First-principles data

With scalar-relativistic LDA, we obtain for an isolated pair of neutral C and As atoms (lowest electronic state found, relative to the separate atoms) (remark: not checked against measurements) an interaction energy (0.4 Å apart) of 808.7 eV, an interaction energy (0.45 Å apart) of 573.8 eV, an interaction energy (0.5 Å apart) of 415.1 eV, an interaction energy (0.6 Å apart) of 230.6 eV, an interaction energy (0.7 Å apart) of 136.6 eV and an interaction energy (0.8 Å apart) of 83.44 eV.